Simulation summary

Compound, System, Functional, Remark, Result
amorphous phase of HfSiO4, "reaction Si-O + H2 → Si-H + H-O of one molecule with one Si-O bond, at one 1.6 Å bond picked for a low product, with the attacked Si bonded to 4 O, and the leaving O to 2 Si at an angle of 130° to the bond", PBE0-D3(BJ) on r2SCAN+rVV10 geometries, "barely checked against measurements; a learned potential made the glass; probably about 0.2 eV too low, to judge by coupled cluster on molecules; the search is unsure in glasses with a metal; the attacked bond doesn't fully break", ΔE‡ (relative to the separated gas molecule and glass) 1.55 eV; activation energy E_a from the lowest-energy pre-reaction state at the bond 1.63 eV
amorphous HfO2 with 6.7 OH per nm², "reaction O-[C5H13O2Si]* + Hf(NEtMe)4 → O-Hf(NEtMe)3* + [C5H13O2Si]NEtMe* (Hf(NEtMe)4 = tetrakis(ethylmethylamido)hafnium) at a full inhibitor layer of trimethoxy(propyl)silane (bound by Si(nPr)(OMe)3 + H* → SiC5H13O2* + CH4O; 2.5 per nm²), less one molecule per cell,, 1.19 nm² cell", optB88-vdW//r2SCAN+rVV10, not checked against measurements; an unconfirmed saddle; one patch of a glass that a learned potential made, apparent barrier (transition state vs. separated reactants) 0.50 eV
phosphorus-doped oxide (PSG) with 1 P per 8 Si (Si32P4O74 cell), "reaction P=O + HF → P(F)-OH of one molecule with one P=O bond, at one 1.45 Å bond picked for a low product, with the attacked P bonded to 4 O, and the double bond's O to 1 P", r2SCAN+rVV10, "barely checked against measurements; the glass is a bond-switching model; probably about 0.2 eV too low, to judge by coupled cluster on molecules", ΔE‡ (relative to the separated gas molecule and glass) 0.28 eV; activation energy E_a from the lowest-energy pre-reaction state at the bond 1.02 eV
amorphous phase of TiO2, "reaction Ti-O + H2O → Ti-OH + H-O of one molecule with one Ti-O bond, at one 1.88 Å bond picked for a low transition state, with the attacked Ti bonded to 5 O, and the leaving O to 3 Ti at angles of 101° and 127° to the bond", r2SCAN+rVV10, "barely checked against measurements; a learned potential made the glass; other bonds change too; probably about 0.2 eV too low, to judge by coupled cluster on molecules; the search is unsure in glasses with a metal; the attacked bond doesn't fully break", ΔE‡ (relative to the separated gas molecule and glass) -0.31 eV; activation energy E_a from the lowest-energy pre-reaction state at the bond 0.74 eV